First-principles data

We ran a fit to the RPA's screening (on r2SCAN's bands) on Al2Ge4O11 (space group P-1) and found that its inverse range of the screening is 1.34 Å⁻¹.

We ran a fit to the RPA's screening (on r2SCAN's bands) on magnesium monoxide (space group Fm-3m) and found that its inverse range of the screening is 1.45 Å⁻¹.